Simulation summary

| Formula | Symmetry | System | Theory | Remark | Result |
|---|---|---|---|---|---|
| amorphous TiN with one added Au atom | - | initially placed in the largest voids and relaxed, averaged over sites | r2SCAN | a learned potential made the glass | atoms-in-molecules (AIM) charge on Au in its relaxed site -1.04 e; V$_{Bader}$(Au) at the energy minimum 23.9 Å3; m_Au at the local minimum 0.0 μ_B; shortest Au–X distance (X = any atom), relaxed geometry 2.31 angstrom |
| aqueous conversion of [Co(C2H2N3)(H2O)5]⁺ (octahedral, quartet, ligand bound by 1 ring N) to [Co(C2H2N3)(H2O)4]⁺ (trigonal bipyramidal, quartet, ligand bound by 1 ring N) | - | balanced by liquid water; ligand, in any protonation state: 1,2,4-triazole | r²SCAN-D4/SMD//B3LYP-D4 with no outer waters | not checked against measurements | standard ΔG at 25 °C 12.8 kJ mol⁻¹ |
| amorphous Al$_{2}$O$_{3}$ surface with an OH density of 7.2 nm⁻² | - | reaction O-[C4H12NSi]* + Mo(NMe2)4 → O-Mo(NMe2)3* + [C4H12NSi]NMe2 (Mo(NMe2)4 = tetrakis(dimethylamido)molybdenum) at a full inhibitor layer of bis(dimethylamino)dimethylsilane (bound by SiMe2(NMe2)2 + H* → SiC4H12N* + C2H7N; 1.8 per nm²), less one molecule per cell,, 1.11 nm² periodic slab, gas held at 10 Pa | transition-state theory on rev-vdW-DF2//r²SCAN+rVV10 | not checked against measurements; from a constrained structure, not a true saddle; its electronic state is in doubt; one patch of a glass that a learned potential made; the slab has a lower form; the true top may be higher; with estimated vibrations | log10(r$_{net}$ / s⁻¹) per site at 150 °C, competing reactions neglected -24.7; log10(r$_{net}$ / s⁻¹) per site at 250 °C, competing reactions neglected -21.0; log10(r$_{net}$ / s⁻¹) per site at 350 °C, competing reactions neglected -18.5 |
| cubic Ge (germanium) | Fd-3m | Ni_Ge at the 90° Shockley partial, Burgers vector 1/6⟨112⟩, line along ⟨110⟩, glide plane (111), core structure: glide set, with the double-period reconstruction, one defect per 16.1 Å of line | r2SCAN | - | nearest-neighbor distance of Ni in bulk, q = -1 2.3 angstrom; Löwdin partial charge of Ni in the bulk for the -1 charge state 0.66 e; Hirshfeld magnetic moment of Ni in the bulk in charge state -1 1.02 μ_B |